MgGeP₂ (magnesium germanium phosphide) (#122), (110)-oriented surface / r²SCAN+rVV10 / ionization potential: 5.68 eV
CuTaF6 (R-3), (01-12) surface / r²SCAN+rVV10 / ionization potential: 5.14 eV
(111) fluorite zirconium dioxide surface / r²SCAN / ionization potential: 7.17 eV
CuCrO4 (Cmcm), (010) surface / r²SCAN / ionization potential: 7.99 eV
(101̄4) rhombohedral lanthanum nickel manganite surface (#148) / r²SCAN / ionization potential: 5.49 eV
MnNb2O6 (Pbcn), (010) surface / r²SCAN / ionization potential: 5.78 eV
Pb₂O₃ (lead sesquioxide) (#14), (100)-oriented surface / r²SCAN / ionization potential: 5.66 eV
TlHgAsS3 (Cmce), (001) surface / r²SCAN+rVV10 / ionization potential: 4.80 eV
rubidium platinum carbide Rb₂PtC₂ (#164), (101̄0)-oriented surface / r²SCAN+rVV10 / ionization potential: 1.65 eV
potassium gadolinium copper oxide KGdCuO₃ (#11), (001)-oriented surface / r²SCAN+U+rVV10 / ionization potential: 3.84 eV
potassium zinc scandium telluride KZnScTe₃ (#63), (010)-oriented surface / r²SCAN / ionization potential: 3.17 eV
sodium antimonide NaSb (#14), (100)-oriented surface / r²SCAN+rVV10 / ionization potential: 3.57 eV
bismuth gallium oxide Bi₂Ga₄O₉ (#55), (010)-oriented surface / r²SCAN / ionization potential: 5.93 eV
potassium titanium oxide K₆Ti₂O₇ (#14), (102̄)-oriented surface / r²SCAN / ionization potential: 3.92 eV
copper cadmium gallium sulfide CuCdGaS₃ (#8), (010)-oriented surface / r²SCAN / ionization potential: 5.36 eV
silver zinc gallium telluride AgZnGaTe₃ (#20), (101)-oriented surface / r²SCAN+rVV10 / ionization potential: 5.40 eV
rubidium tin oxide Rb₄SnO₃ (#61), (010)-oriented surface / r²SCAN+rVV10 / ionization potential: 1.65 eV
barium manganese oxide BaMn₂O₃ (#71), (010)-oriented surface / r²SCAN / ionization potential: 3.26 eV
(010) CsAuTe₂Se surface (#15) / r²SCAN+rVV10 / ionization potential: 4.18 eV
Ge2SiSe6 (I-42d), (110) surface / r²SCAN+rVV10 / ionization potential: 5.80 eV
strontium magnesium arsenide SrMg₂As₂ (#164), (101̄1)-oriented surface / r²SCAN / ionization potential: 3.94 eV
(102) CdGa₂SiN₄ surface (#121) / r²SCAN / ionization potential: 5.54 eV
(0001) Al₂SiTe surface (#164) / r²SCAN / ionization potential: 4.08 eV
Rb2SbBr5 (Pnma), (101) surface / r²SCAN+rVV10 / ionization potential: 5.77 eV
Te2SO7 (Pmn21), (010) surface / r²SCAN+D4 / ionization potential: 8.56 eV
(101̄1) CaAl2Si2-type BaMg₂As₂ surface (#164) / r²SCAN+rVV10 / ionization potential: 3.84 eV
(101̄1) trechmannite AgAsS₂ surface / r²SCAN / ionization potential: 5.29 eV
sodium cadmium chloride Na₂CdCl₄ (#55), (111)-oriented surface / r²SCAN / ionization potential: 7.35 eV
Zn2In2O5 (R3m), (11-20) surface / r²SCAN / ionization potential: 5.86 eV
barium hafnium selenide Ba₃Hf₂Se₇ (#139), (001)-oriented surface / r²SCAN / ionization potential: 4.43 eV
(100) ScAsO₃ surface (#11) / r²SCAN / ionization potential: 6.36 eV
(101̄4) double perovskite La₂MgGeO₆ surface / r²SCAN / ionization potential: 6.32 eV